DFT results

Task: estimate the r2SCAN on HSE06 geometries result for Mn on Si's site in β-Si3N4 (P63/m) (charge 0, spin 3/2, about Cs symmetry).
Answer: total spin population on the Mn atoms 2.66 electrons, total spin population on the N atoms 0.24 electrons and total spin population on the Si atoms 0.10 electrons